Computed values

Within GW (G0W0 from PBE), β-copper(I) chloride is found to have a calculated band gap of 1.67 eV. Experiment gives CuCl (F-43m) a band gap of 3.31 eV.
PbCdS2 in R-3m was studied in PBEsol, where its calculated band gap equals 0.73 eV.
Within PBE, BaSrMgReO6 in F-43m (-0.75% uniaxial strain along [001]) is found to have a density of 6.712 g/cm³, a mean distance to the nearest neighbour of 2.138 Å, a shortest distance from Mg to its first shell of neighbours of 2.072 Å, a longest distance from Mg to its first shell of neighbours of 2.101 Å and a mean transverse strain of 0.226 %.
Within PW91, HfZr5N6 in C2/m (+4.5% shear strain between [010] and [001]) is found to have a density of states within about 0.4 eV of the Fermi level of 0.299 states/eV per atom.
In3P2As in P3m1 was studied in SevenNet-l3i5 (machine-learned potential), where its bulk modulus equals 55 GPa.
Within SevenNet-l3i5 (machine-learned potential), manganese monosilicide in Pm-3m is found to have an energy relative to the P213 structure of 83.41 meV/atom.
Mn3Ni6InGa2 in P-3m1 (+2.4% (0001) biaxial strain) was studied in r2SCAN, where its volume equals 13.0 Å³ per atom.
rock-salt calcium telluride in Fm-3m (at p = 0.5 GPa) was studied in PBE, where its mean electron effective mass equals 0.36 electron masses.